| compound | symmetry | system | measured | method | remark | result |
|---|---|---|---|---|---|---|
| chalcopyrite BeSnAs2 | I-42d | (110) surface | - | r2SCAN meta-GGA | on (110), C next to Sn, H to As | r2SCAN CH4* dissociation barrier 1.40 eV; r2SCAN CH4(g) dissociative chemisorption barrier 1.32 eV; E_ads(dissociated CH4, adjacent fragments, r2SCAN) -0.41 eV; DFT-r2SCAN transition-state energy for bond cleavage in CH4 1.32 eV |
| CuPt-ordered AlGaAs2 | R3m | - | - | a fit to the RPA's screening (on r2SCAN's bands) | - | inverse screening length μ 1.19 Å⁻¹ |
| orthorhombic CoFe2 | Cmcm | (131)-oriented surface | - | r2SCAN meta-GGA | - | work function φ 4.9 eV |
| monoclinic Mg2Ge2As3P | C2 | (30-1)-oriented surface | - | r2SCAN meta-GGA | on (30−1), nearest to As and Ge | r2SCAN H2* dissociation barrier 0.57 eV; r2SCAN H2(g) dissociative chemisorption barrier 0.462 eV; DFT-r2SCAN transition-state energy for bond cleavage in H2 0.46 eV |
| Ta4Nb2W3 | I4/mmm | - | - | r2SCAN meta-GGA | - | majority-minus-minority spin polarisation of the current 0.00 %; smallest unscreened plasma frequency for any polarisation direction 5.83 eV; intraband plasma frequency maximised over crystal directions 7.72 eV; resistivity scaling figure of merit ρ_0 × λ 6.1 10⁻¹⁶ Ω m²; minimum ρλ over the transport axes 5.1 10⁻¹⁶ Ω m²; resistivity scaling figure of merit ρ_0 × λ (worst axis) 9.9 10⁻¹⁶ Ω m² |
| Tl3AsSe3 | R3m | - | - | G₀W₀@r2SCAN (with r2SCAN's spin-orbit coupling added) | - | smallest direct bandgap in single-shot GW (G₀W₀) with spin–orbit effects 1.26 eV; calculated ΔE_g (direct minus fundamental, SOC-corrected G0W0) 0.00 eV |
| orthorhombic perovskite ScLaO3 | - | - | - | r2SCAN meta-GGA | - | hydrogenic donor ionization energy E_D 39.57 meV; donor Bohr radius 6.0 Å; static dielectric constant for point-charge screening 30.0 |
| tetragonal YB4 | P4/mbm | carbon interstitial defect | - | r2SCAN meta-GGA | - | E_b of one added C atom -3.12 eV; ΔV_rel(C_i) 6.4 Å^3; Δμ_tot of the cell upon incorporation of a single C atom 0.00 μB |
| orthorhombic Ni2MgBa | Pmma | - | - | r2SCAN meta-GGA | - | ΔH_f 0.0 eV/atom |
| trigonal RhNdCl | P-3m1 | treated as non-magnetic | - | rev-vdW-DF2 | - | ΔH_f -1.4 eV/atom |
| orthorhombic Zr4BN3 | Cmcm | (111)-oriented surface | - | r2SCAN meta-GGA | - | surface formation energy 1.7 J m-2 |
| jacobsite (Fe2MnO4) | - | - | saturation moment per atom = 0.714 μB (extrapolated to 0 K) | r2SCAN+U+rVV10 | - | magnetic moment 0.7 μB per atom |